DFT results

Calculations on BaTlO3 (space group Pm-3m) with DFT (PBEsol) yield an atomic volume of 15.6 Å^3/atom.

With r2SCAN meta-GGA, we obtain for YbZn<sub>2</sub>P<sub>2</sub> (space group #164) an enthalpy of formation of -0.86 eV per atom.